compound  symmetry  theory  remark  formation energy from the elements [eV per atom]
tetragonal Ca$_4$AsSe$_2$Cl  I4/mmm, No. 139  PET-OMAD-S (machine-learned potential)  -  -1.88
cubic VW$_3$  Fm$\bar{3}$m, No. 225  MACE-MPA-0 (machine-learned potential)  -  -0.09
rhombohedral Cd$_3$Mg$_2$STe$_4$  R3m, No. 160  r²SCAN+rVV10  -  -0.77
tetragonal Ba$_2$HfS$_2$Se$_2$  I4/mmm, No. 139  HSE06 hybrid DFT  -  -2.11
Sc4RuAg3  P4/mmm  HSE06 hybrid DFT  -  -0.44
rhombohedral In$_3$AlSb$_4$  R3m, No. 160  r2SCAN meta-GGA  -  -0.24
trigonal NbSi$_5$C$_6$  P3m1, No. 156  PET-OMAD-S (machine-learned potential)  -  -0.13
tetragonal SrZn$_2$GeSi  I4mm, No. 107  MS-PBEl  doubtful: it includes the strain energy of another functional's geometry  -0.30
monoclinic HgZn$_2$CdTe$_4$  Pm, No. 6  PET-MAD-S 1.6 (machine-learned potential)  -  -0.49
Z-phase TaCrN  P4/nmm  GGA-PBEsol  -  -0.90
triclinic VCr$_3$Se$_3$S$_3$  P1, No. 1  GAM  not the ground state  -0.42
Ir2CuPtAl4  C222  r²SCAN-L  -  -0.80